DFT results

- adsorbate-free Ru (0001) facet, surface Ru atom (bonded to 9 Ru, and to 2 C of the adsorbate; 0.2 Å above the adsorbate-free surface's top heavy atom) beside intact adsorbed tricarbonyl(1,3-cyclohexadiene)ruthenium, coverage = 0.99/nm2: RPBE ΔSCF on r²SCAN+rVV10 geometries (remark: its lab check passed, but had no case like this; at best metastable, as a reacted form is lower) core-level Ru 3d5/2 binding energy (from the Fermi level, calibrated to one measured line) 279.78 eV, core-level Ru 3d5/2 binding-energy shift (relative to the substrate's own line) -0.22 eV
- clean RuAl(110), surface Ru atom (bonded to 6 Al and 4 Ru, and to N of the adsorbate; 0.1 Å above the adsorbate-free surface's top heavy atom) beside reacted NO (split into N (on Al and Ru) and O (on Al and Ru)), coverage = 1.00/nm2: RPBE ΔSCF on r²SCAN+rVV10 geometries (remark: its lab check passed, but had no case like this; its calibration, in a metal, may not carry over; other products may be lower) core-level Ru 3d5/2 binding energy (from the Fermi level, calibrated to one measured line) 279.48 eV